## HfV2C2N (P3m1), on the lattice of HfTi2C2N
HSE06 results
density of states within about 0.2 eV of the Fermi level: 0.260 states/eV per atom

## La<sub>2</sub>RuSe (R-3m)
LDA results
remark: doubtful
mean Fermi velocity: 2.079 10⁵ m/s

## Li2MgCdN2 (R3m)
BEEF-vdW results
bulk modulus: 89 GPa

## ZrAl (P4/mmm)
PBEsol results
resistivity from phonons at 300 K (in the basal plane): 17.26 μΩ cm
resistivity from phonons at 300 K (along c): 28.79 μΩ cm
electron-phonon coupling constant λ: 0.519
electrons' mean free path at 300 K: 5.208 nm
measured: ZrAl (Cmcm): resistivity 105 μΩ cm (293 K)

## Zn<sub>2</sub>GaAl (C2/m), at 16 GPa
r2SCAN results
remark: without LO-TO splitting
highest zone-center phonon frequency: 338 cm-1

## Cu<sub>2</sub>GeSSe<sub>2</sub> (Cmc2<sub>1</sub>)
PET-OMat-S (machine-learned potential) results
lowest optical phonon at the zone centre (negative if imaginary): 48.28 cm⁻¹

## ZrSi2C3 (Imm2), +1.5% uniaxial strain along [010]
AM05 results
volume: 12.1 Å³/atom

## AgS (C2/m)
LDA results
remark: doubtful: it relaxed to a cell whose proportions differ from the given one's by over 8%
calculated band gap: 0.00 eV